Calculated properties

La2ZnRuO6 (R-3)
functional: r2SCAN
magnetic polarization J: 0.19 T

CaLa7Mn8O24 (Pm)
functional: r2SCAN+U
magnetic polarization J: 0.76 T
spin polarization at the Fermi level: 100 %

AgRh5S8 (F-43m)
functional: r2SCAN
magnetic polarization J: 0.094 T
spin polarization at the Fermi level: 98 %

YbIn2O(BO3)2 (C2)
functional: r2SCAN
magnetic polarization J: 0.028 T
spin polarization at the Fermi level: -86 %

FeCo4Al3 (P4/mmm)
functional: r2SCAN
magnetic polarization J: 0.70 T
spin polarization at the Fermi level: 45 %

V6MnAl (Pm-3)
functional: r2SCAN
magnetic polarization J: 0.011 T
spin polarization at the Fermi level: -5 %

Y5AgIn4 (P4/mmm)
functional: r2SCAN
magnetic polarization J: 0.008 T
spin polarization at the Fermi level: 7 %

V2CoAl (I4/mmm)
functional: r2SCAN
magnetic polarization J: 0.18 T
spin polarization at the Fermi level: -22 %

Am2TiO4 (I4/mmm)
functional: r2SCAN+U
magnetic polarization J: 1.73 T
spin polarization at the Fermi level: 87 %

Ra2FePuO6 (Fm-3m)
functional: r2SCAN+U
magnetic polarization J: 0.62 T

EuPS3 (P21/c)
functional: r2SCAN
magnetic polarization J: 0.70 T

Sc2V4Ga3C3 (C2/c)
functional: r2SCAN
magnetic polarization J: 0.068 T
spin polarization at the Fermi level: 21 %

SrEu2SbI3 (P4/mmm)
functional: r2SCAN+rVV10
magnetic polarization J: 0.58 T

CaPt2O6 (P-31m)
functional: r2SCAN
magnetic polarization J: 0.20 T
spin polarization at the Fermi level: -99 %

MnV2S4 (C2/m)
functional: r2SCAN
magnetic polarization J: 0.096 T

Sr10Ca (C2/m)
functional: r2SCAN
magnetic polarization J: 0.041 T
spin polarization at the Fermi level: -7 %

Sc2CoZn3 (R-3m)
functional: r2SCAN
magnetic polarization J: 0.091 T
spin polarization at the Fermi level: 5 %

CoNi5 (C2/m)
functional: r2SCAN
magnetic polarization J: 1.01 T
spin polarization at the Fermi level: -72 %

Sc3ZrCo (C2/m)
functional: r2SCAN
magnetic polarization J: 0.054 T
spin polarization at the Fermi level: -3 %

NaAgNpCl6 (P-31c)
functional: r2SCAN+U
magnetic polarization J: 0.14 T

VCr3Ir12 (P4/mmm)
functional: r2SCAN
magnetic polarization J: 0.23 T
spin polarization at the Fermi level: 44 %

FeNi3Pd4 (C2/m)
functional: r2SCAN
magnetic polarization J: 0.79 T
spin polarization at the Fermi level: -70 %

Gd3Y13O24 (P1)
functional: r2SCAN
magnetic polarization J: 0.14 T

La2NiCoO6 (R-3)
functional: r2SCAN+U
magnetic polarization J: 0.31 T